Calculated properties

According to r2SCAN meta-GGA, the Ru5ZrSc4 (101) surface (space group P4/mmm) (12.5 Å film) has a work function φ of 3.49 eV. According to vdW-DF-C09, a sheet of VTe3 (space group P21/m) (2 layers) has a work function φ of 4.75 eV. According to DFT (PBEsol), the Al6Ag (11-20) surface (space group R-3m) (4.3 Å film) has a work function φ of 4.28 eV. At the r2SCAN meta-GGA level, the (010) surface of LaPd2Sn2 (space group C2/m) (3.4 Å film) shows a work function φ of 4.00 eV. According to r²SCAN+SOC, the GaScMg (10-10) surface (space group P63/mmc) (4.1 Å film) has a work function φ of 3.42 eV. At the r2SCAN meta-GGA level, the (11-20) surface of Zr3NbN4 (space group R-3m) (8.0 Å film) shows a work function φ of 3.02 eV. At the HSE06 hybrid DFT level, the GaRh2V (100) surface (space group I4/mmm) (3.9 Å film) shows a work function φ of 4.60 eV. At the HSE06 hybrid DFT level, the GaCuMn (10-10) surface (space group P-62m) (8.1 Å film) shows a work function φ of 4.26 eV. At the HSE06 hybrid DFT level, a (100) thin film of Bi3Pd2Sr2 (about 11 Å thick (on the ordered crystal's own axes), with P for the outermost Bi) (remark: doubtful) shows a work function φ of 2.97 eV. At the vdW-DF-cx level, a (110) thin film of CuTiHf (about 11 Å thick) shows a work function φ of 3.47 eV. According to HSE06 hybrid DFT, the (001) surface of RhSb2 (space group P21/c) (12.0 Å film) has a work function φ of 4.61 eV. According to optB88-vdW, a (100) film of AgCu4Al2 (about 8 Å thick (on the ordered crystal's own axes), with Ni for the outermost Ag) has a work function φ of 4.50 eV. At the r2SCAN meta-GGA level, the (100) surface of LaAuZn2Si (space group Imm2) (12.7 Å film) shows a work function φ of 3.83 eV. According to DFT-LDA, the (001) surface of BaIr4Si4 (space group I4/m) (6.1 Å film) has a work function φ of 4.36 eV. According to r2SCAN meta-GGA, the Zr4SiC2P (11-20) surface (space group P-6m2) (5.0 Å film) has a work function φ of 3.39 eV. According to vdW-DF-cx, the Mo4W2NbTa2 (100) surface (space group C2/m) (19.3 Å film) has a work function φ of 3.90 eV.